hcp Mg (space group P63/mmc), at 4 GPa
functional: MACE-MPA-0 (machine-learned potential)
remark: without LO-TO splitting
top optical phonon: 261 cm⁻¹
measured: Mg (hcp, P63/mmc) at ambient pressure: highest zone-centre phonon 7.23 THz (290 K, Γ3+ mode, from force-constant fit to measured phonon data)